Computed values

Crystal & Symmetry & System & Theory & Remark & Result \\
\hline
Ag1 Al3 P2 Se2 & No. 115 & - & PBEsol & - & volume 22.2 Å³/atom \\
Mo3N2 & R-3m & - & SevenNet-0 (machine-learned potential) & without LO-TO splitting & maximum zone-center phonon frequency (no LO-TO splitting) 582 1/cm \\
Ir1 Ni1 & No. 123 & lattice fixed to that of IrRh & r2SCAN & - & average DOS within approximately ±0.2 eV of the Fermi level 1.240 states/eV per atom; average band velocity magnitude at E$_F$ 3.678 10⁵ m/s; spin polarization ratio near the Fermi energy -26.83 %; largest on-site spin moment 0.993 Bohr magnetons; orientationally averaged unscreened plasma frequency 6.934 eV; intraband plasma frequency ω$_p$ (E ∥ ab) 7.360 eV \\
Se2 Ti1 & No. 227 & - & GFN1-xTB (tight binding) & without LO-TO splitting & maximum zone-center phonon frequency (no LO-TO splitting) 249 1/cm \\
Br4 Cs2 I2 Te1 & No. 139 & - & HISS & - & bulk modulus B 9 GPa \\
B2 Ca1 Ge1 O6 & No. 148 & - & B3LYP & - & theoretical direct band gap 6.934 eV; G$_H$ 73.05 GPa; E$_{VRH}$ 185.4 GPa; elastic stiffness coefficient c$_{11}$ 326.4 GPa; elastic stiffness coefficient c$_{12}$ 92.51 GPa; elastic stiffness coefficient c$_{13}$ 70.52 GPa \\
La1 Os1 Si3 & No. 107 & biaxial ε$_∥$ = -3%, (001) plane & WC & - & average DOS within approximately ±0.2 eV of the Fermi level 0.380 states/eV per atom \\
CsKHfF6 & P312 & - & MS-PBEl & - & formation energy from the elements -3.39 eV/atom \\
ordered Cd$_{0.2}$Hg$_{0.2}$Zn$_{0.6}$S & No. 160 & - & PBEsol & doubtful: the k-mesh, or the interpolation on it, may be too coarse & lattice thermal conductivity parallel to c (300 K) 1.076 W/m-K \\
Ge8 Pb1 Si3 & No. 156 & at 4 GPa & r2SCAN & - & a-axis length 3.953 angstrom; unit cell dimension c 19.69 angstrom; mass per unit volume 5.438 g/cm^3; mean nearest-neighbour (NN) spacing 2.406 angstrom; shortest Ge–neighbor distance in the first coordination shell 2.358 angstrom; d$_{max}$ from Ge to its first coordination shell 2.656 angstrom \\
As1 S2 Sc1 & No. 15 & - & PBEsol & - & formation energy from the elements -1.02 eV/atom \\
Ge1 Ir1 Nb1 & No. 216 & lattice fixed to that of NbIrSn & r2SCANh & - & theoretical E$_{gap}$ 1.42 eV \\
Cu1 Ir1 Zn1 Zr1 & No. 119 & - & BEEF-vdW & - & average DOS within approximately ±0.2 eV of the Fermi level 0.584 states/eV per atom; average band velocity magnitude at E$_F$ 3.067 10⁵ m/s \\
ordered KMgAs$_{0.5}$Sb$_{0.5}$ & No. 99 & - & PBEsol & doubtful & lattice thermal conductivity parallel to c (300 K) 1.074 W/m-K \\
BeZnHg4TeSe5 & Cm & - & SevenNet-0 (machine-learned potential) & - & volume 27.8 Å³/atom \\
N3 Ti2 Y1 & No. 139 & at 6 GPa & rMS-RPBEl & - & volume 11.1 Å³/atom \\